Simulation summary

We ran r2SCAN meta-GGA on the (11-20) surface of BaIrIn<sub>2</sub> (space group No. 160) (4.7 Å film) and found that its mean nearest-neighbour (NN) spacing is 2.783 Å, its separation of the film's two opposite outermost atomic planes is 3.289 Å and its smallest interatomic separation is 2.635 Å.
When the (001) surface of RuRh<sub>5</sub>Al<sub>6</sub> (space group No. 71) (6.3 Å film) is calculated with r2SCAN meta-GGA, the mean nearest-neighbour (NN) spacing is 2.545 Å, the separation of the film's two opposite outermost atomic planes is 4.187 Å and the smallest interatomic separation is 2.522 Å.
When the (010) surface of roterbärite (CuPdBiSe<sub>3</sub>) (4.0 Å film) is calculated with r2SCAN meta-GGA, the mean nearest-neighbour (NN) spacing is 2.433 Å, the separation of the film's two opposite outermost atomic planes is 2.676 Å and the smallest interatomic separation is 2.342 Å.
We ran DFT (PBEsol) on a (100) film of SrPd2InSn (about 9 Å thick (on the ordered crystal's own axes), with Ge for the outermost Sn) and found that its mean nearest-neighbour (NN) spacing is 2.669 Å, its out-of-plane distance between the outermost atoms is 7.211 Å and its d<sub>NN</sub> between a substituted site and the rest of the film is 2.438 Å.